DFT results

substitution of CH5N for H2O in aqueous [Ni(H2O)6]²⁺ to form [Ni(CH5N)(H2O)5]²⁺, ligand, in any protonation state: methylamine
functional: ωB97M-V/C-PCM//B3LYP-D4 with no outer waters
remark: the same calculation in ωB97M-V/SMD missed its lab check
decadic logarithm of the complexation constant at 25 °C: 6.1

the aqueous equilibrium [Pd(NH2OH)(H2O)3]²⁺ + NH2OH ⇌ [Pd(NH2OH)2(H2O)2]²⁺ + H2O, ligand, in any protonation state: hydroxylamine
functional: ωB97M-V/SMD//B3LYP-D4 with 12 explicit outer waters plus a DLPNO-CCSD(T) correction found without them
remark: the same calculation in ωB97M-V/SMD missed its lab check; the method's mean absolute error on like measurements is 2.3 log units; a structure keeps a stray imaginary mode
decadic logarithm of the complexation constant at 25 °C: 10.7

the aqueous equilibrium [Pb(H2O)6]²⁺ + C6H5N3 ⇌ [Pb(C6H5N3)(H2O)4]²⁺ + 2 H2O, ligand, in any protonation state: benzotriazole
functional: DLPNO-CCSD(T)/CBS//B3LYP-D4 plus ωB97M-V/SMD solvation with no outer waters
remark: the same calculation in ωB97M-V/SMD missed its lab check; the method's mean absolute error on like measurements is 9.5 log units
decadic logarithm of the complexation constant at 25 °C: -0.8

aqueous-phase ligand substitution [PbF(H2O)3]⁺ + F⁻ → [PbF2(H2O)] + 2 H2O
functional: ωB97M-V/SMD//B3LYP-D4 with 12 explicit outer waters plus a DLPNO-CCSD(T) correction found without them
remark: the same calculation in ωB97M-V/SMD missed its lab check; the method's mean absolute error on like measurements is 2.3 log units
decadic logarithm of the complexation constant at 25 °C: 1.7